O at the asymmetric 22° grain boundary (10 -9 -1 7)/(5 -11 6 7) in hcp Ru, lowest arrangement found, 1.69 solute atoms per nm² by DFT (PBEsol) (remark: not checked against measurements; the solute changed the boundary's structure) -> average segregation energy per solute atom, referenced to the solute's most stable site in bulk Ru (negative = bound) -2.59 eV